Simulation summary

With r2SCAN+rVV10 on r2SCAN geometries, we obtain for one impact of a neutral 25 eV He atom on clean W(100) (incident along the normal, on a line that passes 1.08 Å from W at the top and 1.44 Å from W 1.5 Å below the top, slab at 0 K, at the moment of the greatest force on the projectile) (remark: not checked against measurements; one trajectory, not a mean) a relative potential energy (reference: substrate at rest, projectile far from the surface) of 17.57 eV.